r2SCAN predicts that ThOs2Al in #166 has a formation energy per atom of -0.4 eV per atom. r2SCAN predicts that Heusler YMgZn2 has a formation energy per atom of -0.4 eV per atom. r2SCAN gives RePtB in #166 a formation energy per atom of -0.2 eV per atom. r2SCAN predicts that CaScO2 in #166 has a formation energy per atom of -3.1 eV per atom. r2SCAN predicts that Zr3NbFe8 in #160 has a formation energy per atom of -0.1 eV per atom. PBEsol predicts that KNa2AlH6 in #146 has a formation energy per atom of -0.2 eV per atom. r2SCAN+rVV10 predicts that PdTa2S6 in #12 has a formation energy per atom of -1.0 eV per atom. r2SCAN+U predicts that trirutile Cr2TeO6 has a formation energy per atom of -1.9 eV per atom. r2SCAN+rVV10 gives LiSc2AuSn2 in #115 a formation energy per atom of -0.6 eV per atom. vdW-DF3-opt2 predicts that Ba3Sn2Te2 in #166 has a formation energy per atom of -1.3 eV per atom. r2SCAN predicts that LiSrTl2 in #225 has a formation energy per atom of -0.3 eV per atom. r2SCAN+rVV10 predicts that IrSeBr in #216 has a formation energy per atom of -0.3 eV per atom. r2SCAN gives lanthanum sulfobromide in #62 a formation energy per atom of -2.4 eV per atom. PBEsol gives KLi3Se2 in #12 a formation energy per atom of -1.2 eV per atom. r2SCAN predicts that Ca4Ni7Ge6 in Im-3m has a formation energy per atom of -0.4 eV per atom. r2SCAN+rVV10 predicts that dipotassium tritelluride in #62 has a formation energy per atom of -0.9 eV per atom. r2SCAN predicts that hafnium(II) oxide in #221 has a formation energy per atom of -2.6 eV per atom. r2SCAN predicts that Ba3Ti3O6(BO3)2 in #157 has a formation energy per atom of -3.2 eV per atom. LDA predicts that Rb2UZrO6 in #225 has a formation energy per atom of -3.1 eV per atom. PBEsol predicts that PdTe2 in Pa-3 has a formation energy per atom of -0.3 eV per atom. As measured, PdTe2 (P-3m1) has a formation enthalpy of -75.75 kJ/mol (298.15 K, solution calorimetry). r2SCAN predicts that CaCuGa in #44 has a formation energy per atom of -0.4 eV per atom. r2SCANh predicts that Li2CaHfS4 in #5 has a formation energy per atom of -1.9 eV per atom. r2SCAN gives strontium zincate in #123 a formation energy per atom of -2.2 eV per atom. r2SCAN predicts that YIrB2 in #62 has a formation energy per atom of -0.8 eV per atom. r2SCAN predicts that hafnyl fluoride in #166 has a formation energy per atom of -3.8 eV per atom. r2SCAN gives hP12-WB2 in P63/mmc a formation energy per atom of -0.3 eV per atom. optB86b-vdW predicts that mercury monobromide in #12 has a formation energy per atom of -0.3 eV per atom. In the lab, HgBr (I4/mmm) shows a formation enthalpy of -0.5356 eV/atom (298 K). r2SCAN gives Hg3Ge3Si5O17 in #1 a formation energy per atom of -2.2 eV per atom. PBEsol predicts that NaPdH2 in P4/mmm has a formation energy per atom of -0.3 eV per atom. r2SCAN predicts that tungsten monophosphide in #109 has a formation energy per atom of -0.4 eV per atom. r2SCAN+rVV10 predicts that HgCdSiTe4 in #113 has a formation energy per atom of -0.2 eV per atom. r2SCAN gives LiMgSi in P-62m a formation energy per atom of -0.1 eV per atom.